Computed values

HSE12s gives Ag₅Pt₇ (P2/m) a mean density of states in a window of roughly ±0.4 eV centred on E_F of 0.560 states/eV per atom.
r2SCAN+SOC predicts that CaZr2TeO8 (Cmmm) has a computed maximum gap around the Fermi energy of 2.846 eV and a computed HOMO-LUMO gap of 2.846 eV.
MACE-MPA-0 (machine-learned potential) gives a Ti-on-Te substitution in TeO₃ (R-3c) (substitution level 1/8) an energy of substitution of -3.94 eV.
LDA predicts that a S-on-N substitution (site 2 of 2) in Cr₄Nb₄CN₃ (Amm2) (substitution level 1/6) (remark: doubtful: it includes the strain energy of another functional's geometry) has an energy of substitution of 3.33 eV.
GGA-PBEsol predicts that Ni₄Pt₇ (P-1) has a mean density of states in a window of roughly ±0.4 eV centred on E_F of 1.480 states/eV per atom, a spin polarization near the Fermi level of -33.40 %, a polycrystalline shear modulus in the Voigt-Reuss-Hill approximation of 87.50 GPa, an E_VRH of 235.7 GPa, a maximum site-projected spin moment of 0.752 Bohr magnetons and a ν_H of 0.347.
WC gives the (100) facet of NiFeCaAs₂ (I-4m2) (7.9 Å thick film) (remark: not the ground state) a work function of 4.06 eV.
r²SCAN gives a Mo-on-Y substitution (site 2 of 2) in YSi₃ (I4/mmm) (25% Mo-doped) a cell length a of 7.088 Å, a unit-cell edge length c of 10.95 Å and a ΔV/V (per-atom volumes) of -2.655 %.
rVV10 gives a sheet of ZrTiI4 (Cm) (3 layers) (remark: doubtful) a CBM depth below vacuum of 4.03 eV.
PBEsol+DMFT gives Ni₅Mn (Cmmm) a highest long-lived on-site d-electron moment in the paramagnetic (PM) phase of 3.368 Bohr magnetons and a max. instantaneous d moment of 3.566 Bohr magnetons.
HSE12s predicts that neutral antisite Ni on the Ga sublattice (12-fold site) in Ga₅NiU (P4/mmm) (cell size N_atoms = 28) (remark: not the ground state; doubtful) has a cell spin magnetic moment of 10.37 Bohr magnetons.
HISS+SOC gives the (10-10) facet of ZnRh₂Ba (R-3m) (7.7 Å thick film) a mean density of states in a window of roughly ±0.2 eV centred on E_F of 0.295 states/eV per atom.
r²SCAN gives RbCaBrI2 (P21/m) a direction-averaged hole mass m_h (harmonic mean) of 2.004 m₀.